When Tl2IrI2Br4 [C2/m] is calculated with r2SCAN+rVV10, the Ir–Br nearest-neighbor distance is 2.51 angstrom, the Ir–I nearest-neighbor distance is 2.62 angstrom and the Tl–Br nearest-neighbor distance is 3.27 angstrom. We ran r2SCAN meta-GGA on Zn<sub>2</sub>SrBaF<sub>8</sub> [I-4] and found that its ΔE<sub>f</sub> is -3.38 eV per atom.